formula & system & functional & remark & standard Gibbs energy difference (products − reactants) at 25 °C [kJ/mol] \\
\hline
aqueous conversion of [Zn(HS)(H2O)4]⁺ (trigonal bipyramidal, singlet) to [Zn(HS)(H2O)5]⁺ (octahedral, singlet) & balanced by liquid water; ligand, in any protonation state: sulfide & ωB97M-V/SMD//B3LYP-D4 with 12 explicit outer waters and a learned potential's vibrations & not checked against measurements; unsure by about 10 kJ/mol & 5.0 \\
aqueous conversion of [Sb(H2PO4)(OH)2(H2O)2] (roughly square pyramidal, singlet, ligand bound by 1 phosphoryl O, protonated at phosphoryl O ×2) to [Sb(H2PO4)(OH)2(H2O)] (seesaw, singlet, ligand bound by 1 phosphoryl O, protonated at phosphoryl O ×2) & balanced by liquid water; ligand, in any protonation state: phosphate & PBE0-D3(BJ)/SMD//B3LYP-D4 with no outer waters & not checked against measurements & -4.0 \\